According to BLYP, scheelite-type strontium molybdate(VI) has a conduction-band effective mass of 2.40 m₀.

According to DFT-r2SCAN, Sr$_2$FeCuO$_4$ (Amm2) (1 + 1 superlattice) has a V/N of 14.5 Å3/atom.

According to BEEF-vdW, Rb$_2$SrCaAs$_2$ (P$\bar{4}$m2) has a V/N of 38.8 Å3/atom.

According to DFT-HSE06, IrPtSi$_2$ (Pmc2$_1$) (1 + 1 superlattice) has an average DOS within approximately ±0.4 eV of the Fermi level of 0.111 states/eV per atom.

According to PET-OMat-S (machine-learned potential), L10 VIr has a heat of formation of -0.50 eV atom⁻¹.

At the DFT-PBEsol level, Ta6AlGa (Amm2) (1 + 1 superlattice) shows an average DOS within approximately ±0.4 eV of the Fermi level of 0.594 states/eV per atom.

According to DFT-r2SCAN, YLuCr$_2$O$_8$ (Pmma) (2 + 2 superlattice) has a heat of formation of -2.79 eV atom⁻¹.

At the DFT-r2SCAN level, Ti$_2$ZnO (Cmcm) shows a heat of formation of -1.48 eV atom⁻¹.

At the TASK level, Hg$_3$ZnSe$_2$Te$_2$ (P3m1) shows a reflectance (589 nm) of 26.50 %, an optical constant n at 589 nm of 3.020, an extinction coefficient k at 589 nm of 0.525, an optical constant n at 193 nm of 2.349 and an extinction coefficient k at 193 nm of 0.934.

According to HSE12s, a 2D form of Sb$_2$S$_2$Te (two layers, parallel, S over Sb) has a theoretical lowest direct band-gap energy E$_{dir}$ of 1.475 eV.

According to PBEsol+D3(BJ)-ATM, SrCuAlN (P4/nmm) (remark: doubtful) has an average DOS within approximately ±0.4 eV of the Fermi level of 0.290 states/eV per atom.

At the DFT-r2SCAN level, Sn$_3$Ge$_3$S$_2$Se$_2$Te$_2$ (Pmn2$_1$) (2 + 2 superlattice) shows a V/N of 26.7 Å3/atom.

At the DFT (LDA) level, Ti4Fe3Ir (P4/mmm) shows an average DOS within approximately ±0.4 eV of the Fermi level of 0.841 states/eV per atom, a spin polarization near E$_F$ of 6.39 %, a G$_{Hill}$ of 80.25 GPa, a Young's modulus (Voigt–Reuss–Hill average) of 215.9 GPa, an elastic stiffness c11 of 369.1 GPa and an elastic stiffness c12 of 140.1 GPa.

According to DFT-PBEsol, CdPbP2 (I-42d) has a V/N of 26.5 Å3/atom.

According to DFT-PBEsol, Hf$_4$PdCu (Cmmm) has a V/N of 18.6 Å3/atom.

According to DFT-HSE06, ZrCuSiP (P4/nmm) (remark: doubtful: it includes the strain energy of another functional's geometry) has a heat of formation of -0.82 eV atom⁻¹.

According to PET-OMat-S (machine-learned potential), CsRbZn$_2$SbP (P3m1) (1 + 1 superlattice) has a θ$_D$ from the mean sound velocity of 215.2 K.

At the DFT-PBEsol level, K$_2$ZnCdF$_6$ (P4/mmm) (2 + 2 superlattice) shows a V/N of 15.2 Å3/atom.

At the DFT-r2SCAN level, Zn$_2$C (Fm$\bar{3}$m) (remark: doubtful: two programs disagree under PBEsol) shows an optical constant n at 589 nm of 4.106.

According to DFT-r2SCAN, TaMoRh$_2$ (P4/mmm) (1 + 1 superlattice) has a theoretical energy gap of 0.00 eV.

At the DFT (LDA) level, Z-phase NbCrN shows an average DOS within approximately ±0.4 eV of the Fermi level of 0.393 states/eV per atom.

According to DFT (LDA), TaNbCo$_8$Cu$_2$ (P$\bar{4}$m2) (1 + 1 superlattice) has an average DOS within approximately ±0.4 eV of the Fermi level of 1.346 states/eV per atom, a spin polarization near E$_F$ of -38.61 % and a maximum local spin moment of 0.624 Bohr magnetons.

According to DFT-r2SCAN, HfSnPb (C2/m) (2 + 2 superlattice) has an avg. distance from Sn to its 12 NNs of 3.246 angstrom and an avg. distance from Pb to its 12 NNs of 3.292 angstrom.

According to rSCAN, Ti$_2$TaNbBi$_2$ (P4mm) (1 + 1 superlattice) (remark: doubtful: the average over energy may be far from the value at the Fermi level itself, and can even change the other way) has an average DOS within approximately ±0.4 eV of the Fermi level of 0.632 states/eV per atom.